DFT results

| Crystal | Case | Functional | ZPE correction to the coadsorption energy of both molecules before reaction [eV] | Zero-point correction ΔE<sub>ZPE</sub> to the energy of reaction from isolated reactants to isolated products [eV] |
|---|---|---|---|---|
| α-quartz SiO<sub>2</sub>(10-10) with 7.6 vicinal silanols per nm² | etch step (*O)SiF3 + HF(g) + H2O(g) → *OH + H2O(g) + SiF4(g) (HF breaking the last Si-O back bond, with H2O as the proton's relay; once the site has reacted with 2 HF), A<sub>cell</sub> = 1.31 nm² | r²SCAN+rVV10 | 0.16 | 0.08 |